Computed values

Crystal & Symmetry & System & Functional & E_form [eV] \\
\hline
AgAlO2 & I-42d, no. 122 & neutral O(i), pure-element reservoirs, 32-atom supercell & MACE-MPA-0 (machine-learned potential) & 0.84 \\
Pm2O3 & P-3m1, no. 164 & neutral Li(i), Pm-rich limit, 30-atom supercell & r2SCAN & 1.97 \\